First-principles data

Task: estimate the hybrid DFT (HSE06) result for a C atom (bonded to 1 C at 1.37 Å and 2 Si at 1.78 Å; bonded to the added C; 7.3 Å into the 4H-SiC from the interface) at interstitial C (charge 0; spin moment 2 μB; 6.4 Å into the 4H-SiC from the interface) in a stack of SiO2/4H-SiC(11-20) (remark: one small model of the interface).
Answer: ground-state intrinsic atomic orbital (IAO) charge on the carbon atom -0.64 e